Simulation summary

| formula | space group | case | lab value | theory | remark | result |
|---|---|---|---|---|---|---|
| Ta2GaC MAX phase | P63/mmc, hexagonal | +0.75% uniaxial strain along [1-100] | unstrained Ta2GaC (P63/mmc): c = 13.57 Å (X-ray diffraction), density 13.05 g/cm³ (theoretical density from lattice parameters) | r2SCAN | - | lattice constant c 13.53 Å; density 12.93 g/cm³; mean distance to the nearest neighbour 2.335 Å; shortest distance from C to its first shell of neighbours 2.179 Å; longest distance from C to its first shell of neighbours 2.185 Å; mean transverse strain -0.203 % |
| Pt4Cd3Al | I4/mmm, tetragonal | - | - | r2SCAN | doubtful | lattice constant c 15.05 Å |